- scandium trialuminide in Pm3̄m, suspended (111)-oriented film, 1.89 nm in thickness,, 8 atomic planes, ordered array of 3.5 O adatoms per nm² on the upper surface, at 300 K, current flow in the [101̄] direction: r²SCAN (remark: not checked against measurements) ballistic conductance per width 7.88 G₀/nm, ballistic conductance per cross-sectional area 0.323 ×10¹⁵ S/m², ratio to the bulk's ballistic conductance per area 0.566, ratio to the bulk's conductivity (at the same constant relaxation time) 0.302, ratio to the clean film's ballistic conductance (along the same crystal direction) 0.839
- a-HfO₂-coated WSe₂ monolayer, mean line of the regular Hf atoms inside the amorphous HfO2 in a stack: PBEsol on HSE06+D3(BJ) geometries (remark: one small model of the interface; the frozen core made Hf's shifts 21% too large in test molecules) standard deviation over atoms of the initial-state Hf 4f shift 0.28 eV
- Hf₀.₅Zr₀.₅O₂:Ba (6.25 cat%) in the monoclinic P21/c phase with compensating V_O on 3.12% of sites, coherent with the (111) plane of the polar phase at -2% biaxial strain, in its own most stable orientation, one SQS supercell (Hf₁₅Zr₁₅Ba₂O₆₂): r²SCAN+rVV10 (remark: not checked against measurements) shortest edge of the pseudocubic cell 5.113 Å, middle edge of the pseudocubic cell 5.145 Å, longest edge of the pseudocubic cell 5.327 Å
- monoclinic gallium oxide, S replacing O (S_O), neutral defect on the three-coordinate oxygen site bonded to two octahedral gallium atoms: HSE06 distance from S to Ga (the nearest Ga) 2.18 Å, stretching force constant between S and Ga (the nearest Ga) 11.2 eV/Å², distance from S to Ga (the 2nd to 3rd nearest Ga) 2.27 Å, stretching force constant between S and Ga (the 2nd to 3rd nearest Ga) 7.5 eV/Å²
- N dangling bond bonded to three Ga in the HfO₂/GaN(0001) interfacial region, 1.1 Å into the GaN from interface 2, the N face, (000-1), of GaN against HfO2, total charge 0, reaction: N• + H2 → N-H + H: RPBE (remark: one path at one site in one model; the released atom ends up bonded, not free; no saddle lies above both ends; not checked against measurements) energy of the transition state relative to the neutral dangling bond alone and H2 in the gas 1.16 eV
- clean (110) surface of tungsten, reaction Hf(OtBu)4 → C16H35HfO4* + H* (by C-H scission; Hf(OtBu)4 = tetrakis(tert-butoxo)hafnium) at a full inhibitor layer of acetic acid (bound by AcOH → C2H3O2* + ½ H2; 7.4 per nm²), less one molecule per cell,, 1.48 nm² periodic slab, gas held at 10 Pa: transition-state theory on r²SCAN+rVV10 (remark: not checked against measurements; a higher saddle may lie on the way; assumes that the H is carried off; with estimated vibrations) log10 of the net rate per site in s⁻¹, ignoring competing reactions (150 °C) -34.4, log10 of the net rate per site in s⁻¹, ignoring competing reactions (250 °C) -29.3, log10 of the net rate per site in s⁻¹, ignoring competing reactions (350 °C) -25.8
- bixbyite yttrium oxide, native O interstitial (Oᵢ), +1 charge state, S = 1/2, symmetry close to C1: PBEsol on HSE06 geometries net spin on all the O atoms 1.01 electrons, net spin on all the Y atoms -0.01 electrons
- a Si vacancy near the interface of Si3N4 on Si(001), 3.8 Å into the Si from interface 2, at a site bonded to 4 Si, Fermi level at the VBM of Si, against Si: HSE06 (remark: one site in one model; includes a wider rearrangement of the stack; not converged with the cell's size; not checked against measurements) formation energy (charge +1) 3.29 eV